| crystal | symmetry | system | method | remark | result |
|---|---|---|---|---|---|
| 4H-CSi | P6₃mc, no. 186 | Nᵢ-Ti_Si associate, 4H polytype, charge -1, on the Si site with 4 C at 1.88 to 1.89 Å and the C site with 4 Si at 1.88 to 1.90 Å, atom: C with 1 N at 1.38 Å, 2 Si at 1.79 Å and 1 Ti at 2.06 Å, 1.4 Å from the defect | r2SCAN | - | C Bader charge q (ground state) -1.31 e; Δq_Bader(C) relative to the pristine bulk 1.42 e |
| pristine (0001) facet of hexagonal-phase La₂O₃ | - | C atom (bonded to H and 2 C; one of 3 alike) of intact adsorbed aniline, surface coverage 0.83 nm⁻² | r2SCAN on r2SCAN+rVV10 geometries | - | ground-state QTAIM charge of C -0.05 e; range (max − min) of C 1s shifts over like atoms in the initial-state approximation 0.10 eV |
| SiO₂ (amorphous, 4.1 surface OH per nm²) | - | C atom (in C2H7O2Si; bonded to 3 H and O) of the adsorbed product of the step O-SiMe(OMe)2* + H2O → O-SiMe(OH)(OMe)* + MeOH (earlier: SiMe(OMe)3 binds at O-H and loses OMe as MeOH), surface coverage 0.69 nm⁻² | r2SCAN on r2SCAN+rVV10 geometries | one small patch, and a learned potential made the glass; the surface is metastable, as it has a lower form; the product may have lower forms | ground-state QTAIM charge of C 0.51 e; atoms-in-molecules (AIM) charge on C with the core vacancy present and its charge counted -0.54 e; Bader electron gain ΔN of the adsorbate in response to core ionization (overestimates the transferred charge) 0.06 |
| bare Mo(110) | - | C atom (bonded to H and 2 C, and to 2 Mo of the surface; one of 2 alike) of intact adsorbed RuCp2, coverage 0.89 per nm² | r2SCAN on r2SCAN+rVV10 geometries | partly dissociated, with a bond stretched by over 18% | ground-state QTAIM charge of C -0.37 e; atoms-in-molecules (AIM) charge on C with the core vacancy present and its charge counted -1.15 e; Bader electron gain ΔN of the adsorbate in response to core ionization (overestimates the transferred charge) 0.86; range (max − min) of C 1s shifts over like atoms in the initial-state approximation 0.26 eV |
| (100)-oriented Si₀.₅Ge₀.₅ in the 2×1 dimer reconstruction with one chemisorbed Cl at every dimer atom | - | C atom (bonded to H, N and C; one of 2 alike) of intact adsorbed pyridine, surface coverage 0.82 nm⁻² | r2SCAN on r2SCAN+rVV10 geometries | one random arrangement of the alloy; a bond of the surface opens; less sure, as electrons probably drifted into a level that the hole pulls down | atoms-in-molecules (AIM) charge on C with the core vacancy present and its charge counted -0.70 e; Bader electron gain ΔN of the adsorbate in response to core ionization (overestimates the transferred charge) 0.43 |
| bare, unpassivated (1̄11) surface of the monoclinic polymorph of ZrO₂ | - | C atom (in CH3Cl2Si; bonded to 3 H and Si) of reacted SiMeCl3 (split into CH3Cl2Si (on O and Zr) and Cl (on Zr)), surface coverage 0.75 nm⁻² | r2SCAN on r2SCAN+rVV10 geometries | other products may be lower | ground-state QTAIM charge of C -0.78 e; atoms-in-molecules (AIM) charge on C with the core vacancy present and its charge counted -1.46 e; Bader electron gain ΔN of the adsorbate in response to core ionization (overestimates the transferred charge) 0.15 |
| hydroxylated monoclinic HfO2(-111), with 2.3 terminal OH and 2.3 bridging OH per nm² | - | C atom (in C6H15O3Ti; bonded to H, O and 2 C; one of 2 alike) of the adsorbed product of the step O-Ti(OiPr)3* + H2O → O-Ti(OH)(OiPr)2* + iPrOH (earlier: Ti(OiPr)4 binds at O-H and loses OiPr as iPrOH), coverage 0.76 per nm² | r2SCAN on r2SCAN+rVV10 geometries | the product may have lower forms | ground-state QTAIM charge of C 0.50 e; atoms-in-molecules (AIM) charge on C with the core vacancy present and its charge counted -0.58 e; Bader electron gain ΔN of the adsorbate in response to core ionization (overestimates the transferred charge) 0.16; range (max − min) of C 1s shifts over like atoms in the initial-state approximation 0.27 eV |
| bare (0001)-oriented cobalt surface | - | C atom (bonded to H, 2 C and Mo; C-C 1.45 to 1.46 Å, C-Mo 2.23 Å) of intact adsorbed Mo(C6H6)2, surface coverage 1.19 nm⁻² | r2SCAN on r2SCAN+rVV10 geometries | partly dissociated, with a bond stretched by over 18% | ground-state QTAIM charge of C -0.17 e; atoms-in-molecules (AIM) charge on C with the core vacancy present and its charge counted -1.23 e; Bader electron gain ΔN of the adsorbate in response to core ionization (overestimates the transferred charge) 0.95 |
| hydroxyl-terminated α-Al₂O₃(0001) at a bridging OH coverage of 15.3 nm⁻² | - | C atom (bonded to O and 2 C; one of 6 alike) of intact adsorbed In(acac)3, surface coverage 0.73 nm⁻² | r2SCAN on r2SCAN+rVV10 geometries | - | ground-state QTAIM charge of C 0.77 e; range (max − min) of C 1s shifts over like atoms in the initial-state approximation 0.15 eV |
| bare diamond(100), with symmetric dimers (2×1) | - | C atom (in C2H5O; bonded to 3 H and C) of reacted EtOH (split into C2H5O (on C) and H (on C)), surface coverage 0.99 nm⁻² | r2SCAN on r2SCAN+rVV10 geometries | other products may be lower | ground-state QTAIM charge of C 0.06 e; atoms-in-molecules (AIM) charge on C with the core vacancy present and its charge counted -1.11 e; Bader electron gain ΔN of the adsorbate in response to core ionization (overestimates the transferred charge) 0.16 |
| clean (010)-oriented NiSi surface (Pnma convention, b shorter than a and c) | - | C atom (bonded to H and 2 C, and to Ni of the surface) of intact adsorbed CoCp2, surface coverage 0.89 nm⁻² | r2SCAN on r2SCAN+rVV10 geometries | the thin slab distorts; the surface is metastable, as it has a lower form; partly dissociated, with a bond stretched by over 18%; a bond of the surface opens | ground-state QTAIM charge of C -0.12 e; atoms-in-molecules (AIM) charge on C with the core vacancy present and its charge counted -1.25 e; Bader electron gain ΔN of the adsorbate in response to core ionization (overestimates the transferred charge) 0.83 |
| pristine p(2×2)-reconstructed Ge(100) with buckled dimers | - | C atom (bonded to 2 H, C and Ga; C-C 1.53 Å, C-Ga 1.98 Å; one of 2 alike) of intact adsorbed GaEt3, surface coverage 0.78 nm⁻² | r2SCAN on r2SCAN+rVV10 geometries | at best metastable, as a reacted form is lower | ground-state QTAIM charge of C -0.23 e; atoms-in-molecules (AIM) charge on C with the core vacancy present and its charge counted -1.14 e; Bader electron gain ΔN of the adsorbate in response to core ionization (overestimates the transferred charge) 0.28; range (max − min) of C 1s shifts over like atoms in the initial-state approximation 0.19 eV |
| bare (110)-oriented tantalum surface | - | C atom (in CH3; bonded to 3 H, and to 3 Ta of the surface; one of 2 alike) of the adsorbed product of the step AlMe2* → AlMe* + Me* (earlier: AlMe3 monomer dissociates at its bond to Me), surface coverage 0.81 nm⁻² | r2SCAN on r2SCAN+rVV10 geometries | the product may have lower forms | ground-state QTAIM charge of C -0.69 e; atoms-in-molecules (AIM) charge on C with the core vacancy present and its charge counted -1.36 e; Bader electron gain ΔN of the adsorbate in response to core ionization (overestimates the transferred charge) 0.59; range (max − min) of C 1s shifts over like atoms in the initial-state approximation 0.05 eV |
| MoP | P6̄m2, no. 187 | interstitial C diffusion, at the energy maximum along the (001) in-plane migration path, 2 P and 2 Mo around C | r2SCAN | - | net Bader charge of carbon -1.45 e; carbon atomic volume V from Bader partitioning 9.4 Å³ |
| bare (111)-oriented copper surface | - | C atom (in C5H4; bonded to 2 C, and to 2 Cu of the surface) of the adsorbed product of the step C5H5* → C5H4* + H* (earlier: Cp is adsorbed alone), surface coverage 1.14 nm⁻² | r2SCAN on r2SCAN+rVV10 geometries | the product may have lower forms | ground-state QTAIM charge of C -0.26 e; atoms-in-molecules (AIM) charge on C with the core vacancy present and its charge counted -1.10 e; Bader electron gain ΔN of the adsorbate in response to core ionization (overestimates the transferred charge) 0.84 |
| Pt(111), with a quarter layer of O in fcc hollows (2×2) | - | C atom (in C9H15Pt; bonded to 2 H and C, and to Pt of the surface) of the adsorbed product of the step Pt(MeCp)Me3 → C9H15Pt* + H* (Pt(MeCp)Me3 dissociates at a C-H bond of the ring's methyl), coverage 0.94 per nm² | r2SCAN on r2SCAN+rVV10 geometries | the program warned about the relaxation's electronic state; the product may have lower forms | ground-state QTAIM charge of C -0.06 e; atoms-in-molecules (AIM) charge on C with the core vacancy present and its charge counted -1.08 e; Bader electron gain ΔN of the adsorbate in response to core ionization (overestimates the transferred charge) 0.84 |
| fluorinated ZnO(101̄0) surface of wurtzite, 11.9 F per nm² | - | C atom (bonded to 2 H, C and S) of intact adsorbed EtSH, surface coverage 0.75 nm⁻² | r2SCAN on r2SCAN+rVV10 geometries | the surface is metastable, as it has a lower form; a bond of the surface opens | ground-state QTAIM charge of C -0.08 e; atoms-in-molecules (AIM) charge on C with the core vacancy present and its charge counted -1.09 e; Bader electron gain ΔN of the adsorbate in response to core ionization (overestimates the transferred charge) 0.13 |
| Si(100)-(2×1):Cl with Cl–Si–Si–Cl dimers | - | C atom (in CH3; bonded to 3 H, and to Si of the surface) of reacted ZnMe2 (split into CH3ClZn (with Cl from the slab, with no bond to the surface) and CH3 (on Si)), surface coverage 0.85 nm⁻² | r2SCAN on r2SCAN+rVV10 geometries | other products may be lower | ground-state QTAIM charge of C -0.75 e; atoms-in-molecules (AIM) charge on C with the core vacancy present and its charge counted -1.44 e; Bader electron gain ΔN of the adsorbate in response to core ionization (overestimates the transferred charge) 0.32 |
| bare (110)-oriented tungsten surface | - | C atom (in C5H13O2Si; bonded to 2 H, C and Si) of reacted Si(nPr)(OMe)3 (split into C5H13O2Si (on W) and CH3O (on W)), surface coverage 0.67 nm⁻² | r2SCAN on r2SCAN+rVV10 geometries | other products may be lower | ground-state QTAIM charge of C -0.71 e; atoms-in-molecules (AIM) charge on C with the core vacancy present and its charge counted -1.34 e; Bader electron gain ΔN of the adsorbate in response to core ionization (overestimates the transferred charge) 0.58 |
| pristine β-Si₃N₄(0001) | - | C atom (bonded to 3 H and C; C-C 1.52 Å) of intact adsorbed Ru(EtCp)2, surface coverage 0.67 nm⁻² | r2SCAN on r2SCAN+rVV10 geometries | the surface is metastable, as it has a lower form; partly dissociated, with a bond stretched by over 18% | ground-state QTAIM charge of C 0.03 e; atoms-in-molecules (AIM) charge on C with the core vacancy present and its charge counted -1.08 e; Bader electron gain ΔN of the adsorbate in response to core ionization (overestimates the transferred charge) 0.26 |
| beta-Ga2O3 | C2/m | C on O's site next to Zn on Ga's site, charge +3, on the O site with 3 Ga at 1.84 to 1.94 Å and the Ga site with 4 O at 1.84 to 1.87 Å, atom: C with 3 O at 1.28 to 1.31 Å, part of the defect | r2SCAN | - | C Bader charge q (ground state) 2.31 e |
| hydroxylated anatase TiO₂(001) surface (4.7 terminal OH/nm²) | - | C atom (bonded to 2 H, O and C) of intact adsorbed BuOH, surface coverage 0.78 nm⁻² | r2SCAN on r2SCAN+rVV10 geometries | the real surface's full reconstruction is left out | ground-state QTAIM charge of C 0.41 e; atoms-in-molecules (AIM) charge on C with the core vacancy present and its charge counted -0.57 e; Bader electron gain ΔN of the adsorbate in response to core ionization (overestimates the transferred charge) 0.13 |
| (111)-oriented bixbyite Y₂O₃ with a bare surface | - | C atom (in C5H7O2; bonded to 3 H and C; one of 2 alike) of reacted acetylacetone (enol) (split into C5H7O2 (on Y) and H (on O)), surface coverage 0.52 nm⁻² | r2SCAN on r2SCAN+rVV10 geometries | other products may be lower | ground-state QTAIM charge of C -0.05 e; atoms-in-molecules (AIM) charge on C with the core vacancy present and its charge counted -1.13 e; Bader electron gain ΔN of the adsorbate in response to core ionization (overestimates the transferred charge) 0.13 |